Simulation summary

When Ga2B2As3Sb in P3m1 (-1% (10-10) biaxial strain) is calculated with r²SCAN, the volume is 19.1 A^3/atom.